DFT results

Formula; Symmetry; System; Theory; Remark; Net spin moment of the cell [μB]; Largest spin moment on one atom [μB]
Ga2MnWO8; Cmmm; neutral missing oxygen atom (V_{O}) (next to 2 Ga and 1 W), 24-atom cell; GGA-PBEsol; -; 6; 2.595
Hf3CrAl2C2; P3m1; neutral missing aluminum atom (V_{Al}) (12-fold site), 32-atom cell; HSE; -; 8.059; 2.457
ordered Ga0.5Al0.5Cl2; P2_1/c; selenium at the chlorine position (Se_{Cl}) (site 2 of 4), 1 in 16; SCAN+rVV10; -; 1; 0.312
Ruddlesden–Popper NaNdTiO4; P4/nmm; chlorine at the oxygen position (Cl_{O}) (4-fold site), 6.25% Cl; GGA-PBEsol; doubtful; 12.75; 2.937
PbBiVO5; P-1; neutral missing bismuth atom (Va_{Bi}), 32-atom cell; r²SCAN+rVV10; -; 1; 0.223
PbTi3O7; P2_1/m; indium at the lead position (In_{Pb}), 1 in 4; r²SCAN+rVV10; -; 0.998; 0.131
CaTi2O4-type MgAl2O4; -; carbon at the oxygen position (C_{O}) (next to 3 Al), 4.17% C; BLYP; -; 2; 1.108
BaMgF4; Cmcm; copper at the magnesium position (Cu_{Mg}), 1 in 4; GGA-PBEsol; -; 1; 0.730